DFT results

crystal	system	functional	remark	result
single Ir adatom at an A-type step on Ir(111) with W in every other edge site	-	GGA-PBEsol	the same calculation in r2SCAN+rVV10 missed its lab check on barriers; the added element's arrangement is assumed	hopping barrier on the upper terrace 0.586 eV; hopping barrier along the step's foot 1.561 eV; barrier for descending the step by a hop, from its upper edge 0.444 eV; Ehrlich-Schwoebel barrier by a hop (descent saddle less terrace saddle) -1.098 eV; barrier for descending the step by exchange, from its upper edge 0.596 eV; Ehrlich-Schwoebel barrier by exchange (descent saddle less terrace saddle) -0.946 eV
the gas-phase dissociative ionization e⁻ + tBuNHNH2 → NHtBu + NH2⁺ + 2 e⁻	parent molecule: tert-butylhydrazine	B2GP-PLYP-D3(BJ)//ωB97X-D3(BJ)	this method's mean absolute error is over its lab check's limit	thermochemical threshold energy at 0 K 13.69 eV
p(2×2) asymmetric-dimer reconstruction of clean Si(100)	surface Si atom (bonded to 3 Si, and to O of the adsorbate; 0.5 Å below the adsorbate-free surface's top heavy atom) beside intact adsorbed Mo(CO)6, coverage 0.85 per nm²	HSE06 ΔSCF on r2SCAN+rVV10 geometries	its lab check passed, but had no case like this; at best metastable, as a reacted form is lower	core-level Si 2p3/2 binding energy (from the vacuum level of the adsorbate-free surface, calibrated to one measured line) 104.99 eV; core-level Si 2p3/2 binding-energy shift (relative to the substrate's own line) 0.69 eV
low-density a-InGaZnO4 model with ρ = 5.53 g·cm⁻³	O atom (neighbours Ga at 1.81 Å (which has 4 O), Zn at 1.92 Å (4 O), In at 2.17 Å (4 O); 3.32 Å from the defect) at an O vacancy (charge 0; the missing O was bonded to 2 In and 1 Ga; nearest metals In at 1.5 Å, Ga at 1.7 Å, In at 2.5 Å, Zn at 3.2 Å and In at 3.5 Å), 1 eV broadening, energy scale calibrated to ZnO's measured peak	r2SCAN with half a core hole	such values missed their lab check; a learned potential made the glass	peak energy of the O K-edge absorption (5th of 5 peaks) 544.0 eV